Simulation summary

* tetragonal AlZnCa2 (space group #123): DFT (r2SCAN) average Bader charge of Ca 1.28 e, average Bader charge of Zn -1.23 e, average Bader charge of Al -1.33 e